Computed values

r2SCAN+rVV10 predicts that the etch step *IrCl3 + *Cl → IrCl4(g) (the Ir is an adatom, and takes Cl from the terrace) on Ir(111) with 5.9 Cl per nm² on its terrace (1.02 nm² cell) has a net Bader charge on the reacting Ir atom at the saddle point of 0.71 e and a net Bader charge on the reacting Cl atom at the saddle point of -0.36 e.